* an O vacancy in amorphous InGaZnO4 of low density (5.53 g/cm³), 168-atom sample no. 3: HSE06 + transition-state theory with r2SCAN prefactors (remark: a learned potential made the glass; not checked against measurements; corrected for the glass's own relaxation) Arrhenius Ea of defect diffusivity D, charge +2, 100–400 °C 1.23 eV, log10 of the diffusion prefactor in cm²/s (charge +2, 100 to 400 °C) -2.0